Calculations on Pb5HgS3Te3 (P3m1) with hybrid DFT (HSE06) yield an optical absorption threshold at 10 per micron of 1.344 eV, a reflectance (589 nm) of 50.38 %, a n(589 nm) of 5.045, an imaginary refractive index (589 nm) of 2.033, a n(193 nm) of 1.187 and an imaginary refractive index (193 nm) of 1.577.
Calculations on Ca2SnSe4 (Cmmm) with hybrid DFT (HSE06) yield an optical absorption threshold at 10 per micron of 2.684 eV, a reflectance (589 nm) of 20.78 %, a n(589 nm) of 2.663, an imaginary refractive index (589 nm) of 0.173, a n(193 nm) of 2.434 and an imaginary refractive index (193 nm) of 1.991.
With CAM-B3LYP, we obtain for PbAl2ZrO6 (Amm2) an optical absorption threshold at 10 per micron of 8.471 eV, a reflectance (589 nm) of 9.300 %, a n(589 nm) of 1.877, an imaginary refractive index (589 nm) of 0.000, a n(193 nm) of 2.105 and an imaginary refractive index (193 nm) of 0.000.
With TM, we obtain for Cd5S4Se (I4/m) (-1% uniaxial strain along [001]) an optical absorption threshold at 10 per micron of 2.656 eV, a reflectance (589 nm) of 30.67 %, a n(589 nm) of 3.476, an imaginary refractive index (589 nm) of 0.145, a n(193 nm) of 1.574 and an imaginary refractive index (193 nm) of 1.889.
Calculations on Al3B3N3SbP2 (P31m) with DFT (r2SCAN) yield an optical absorption threshold at 10 per micron of 2.842 eV, a reflectance (589 nm) of 25.98 %, a n(589 nm) of 3.077, an imaginary refractive index (589 nm) of 0.078, a n(193 nm) of 2.539 and an imaginary refractive index (193 nm) of 1.457.
Calculations on ordered Cs0.5K0.5CaBi (P4mm) with DD-RSH-CAM yield an optical absorption threshold at 10 per micron of 2.469 eV, a reflectance (589 nm) of 26.13 %, a n(589 nm) of 3.077, an imaginary refractive index (589 nm) of 0.198, a n(193 nm) of 1.050 and an imaginary refractive index (193 nm) of 1.241.
With DD-r2SCANH, we obtain for ordered Mg0.5Cd0.5Se (Amm2) (-0.5% biaxial strain parallel to (100)) an optical absorption threshold at 10 per micron of 4.018 eV, a reflectance (589 nm) of 14.83 %, a n(589 nm) of 2.252, an imaginary refractive index (589 nm) of 0.000, a n(193 nm) of 2.645 and an imaginary refractive index (193 nm) of 1.209.
With DFT (r2SCAN), we obtain for In5Sb3S3 (Pmm2) an optical absorption threshold at 10 per micron of 1.908 eV, a reflectance (589 nm) of 31.81 %, a n(589 nm) of 3.455, an imaginary refractive index (589 nm) of 0.648, a n(193 nm) of 1.087 and an imaginary refractive index (193 nm) of 1.914.